ordered Sr<sub>1.5</sub>Ca<sub>0.5</sub>LaTe<sub>3</sub> (C2/m) / r²SCAN+rVV10 / shear modulus: 25.8 GPa / Young's modulus: 64.9 GPa / Poisson ratio: 0.26 / density: 5.35 g/cm³ / hydrostatic bulk modulus: 44.6 GPa / universal anisotropy index: 1.8
C<sub>16</sub>H<sub>10</sub>I<sub>2</sub>O<sub>2</sub> (C2/c) / r²SCAN+rVV10 shifted to the HSE06 gap / refractive index at 589 nm (along b): 1.92 / refractive index at 589 nm (at 16° from c): 1.92 / refractive index at 589 nm (at 18° from a): 2.04
Sr2Cu(HSeO3)2(SeO3)2 (P-1) / DFT-HSE06 / calculated least direct gap: 4.17 eV
VPdCaO<sub>5</sub> (P-1) / DFT-HSE06 / sizes of the largest moments within atomic spheres (Pd): 0.64 μB / sizes of the largest moments within atomic spheres (O): 0.26 μB
Ac<sub>2</sub>GeMoO<sub>8</sub> (I-4) / DFT-r2SCAN / mean Bader charge (Ac): 2.38 e / mean Bader charge (Ge): 2.42 e / mean Bader charge (Mo): 2.78 e / mean Bader charge (O): -1.25 e
NiMgF<sub>4</sub> (I4<sub>1</sub>md) / DFT-HSE06 / calculated least direct gap: 6.36 eV
Au2Ga2Al (P63/mmc) / DFT-r2SCAN / mean Bader basin volume (Au): 26.4 Å³ / mean Bader basin volume (Ga): 15.4 Å³ / mean Bader basin volume (Al): 9.1 Å³
Ce<sub>2</sub>RaS<sub>3</sub> (P-3m1) / r²SCAN+rVV10 / net moment: 0.00 μB per atom
Al<sub>3</sub>RhSr<sub>2</sub> (P6<sub>3</sub>/mmc) / DFT-r2SCAN / resistivity times mean free path along worst axis: 30.0 ×10⁻¹⁶ Ω m²
Ga<sub>4</sub>Cu<sub>4</sub>Sr<sub>3</sub> (Immm) / DFT-r2SCAN / interband ε2 (0.5 eV): 65 / interband ε2 (0.75 eV): 44 / interband ε2 (1 eV): 41 / interband ε2 (1.25 eV): 29 / interband ε2 (1.5 eV): 20 / interband ε2 (2 eV): 9.7
MgY<sub>2</sub>C (P6<sub>3</sub>/mmc) / DFT-r2SCAN / resistivity times mean free path along worst axis: 55.2 ×10⁻¹⁶ Ω m²
ScFrO<sub>2</sub> (Pna2<sub>1</sub>) / DFT-r2SCAN / energy of formation: -2.87 eV per atom